- AlMg₃N₃ (space group R3m), compare: mixture: LDA against the same mixture LDA energy relative to the mixture of competing phases 69 meV per atom
- Cl₂Li₃N₃ (space group C2/m), compare: mixture: LDA against the same mixture LDA energy relative to the mixture of competing phases 21 meV per atom
- Ca₂CdMg (space group P4/mmm), compare: mixture: LDA against the same mixture LDA energy relative to the mixture of competing phases 7 meV per atom
- Ru3RhB6 (space group P-6m2), compare: mixture: LDA against the same mixture LDA energy relative to the mixture of competing phases 34 meV per atom
- B₃K₃N₃Na (space group P3), compare: mixture: LDA against the same mixture LDA energy relative to the mixture of competing phases 39 meV per atom
- Cl₆LiMg₂Na (space group R3), compare: mixture: LDA against the same mixture LDA energy relative to the mixture of competing phases 27 meV per atom
- BaCaPt (space group Pnma), compare: mixture: LDA against the same mixture LDA energy relative to the mixture of competing phases 0.0 meV per atom
- fluorite-type PtGa2 (space group Fm-3m), compare: mixture: LDA against the same mixture LDA energy relative to the mixture of competing phases -17 meV per atom
- In₂Pd₃Zn (space group P3̄m1), compare: mixture: LDA against the same mixture LDA energy relative to the mixture of competing phases 30 meV per atom